Task: estimate the DFT (r2SCAN) result for an O atom (bonded to 2 In, 1 Ga and 1 Zn; 2.46 Å from the defect) at an O vacancy holding two H (charge 0; as two H on metals; the missing O was bonded to 4 In; nearest metals In at 2.1 Å, In at 2.3 Å, In at 2.3 Å, In at 2.5 Å and Zn at 3.5 Å) in amorphous InGaZnO4 of low density (5.53 g/cm³) (remark: not checked against measurements; a learned potential made the glass; the structure isn't a minimum in HSE06; with the core hole its sign may differ).
Answer: O 1s BE shift (initial state only) vs. mean O BE of the defect-free film 0.28 eV and initial-state O 1s core-level binding energy shift relative to the same atom in the defect-free structure -0.22 eV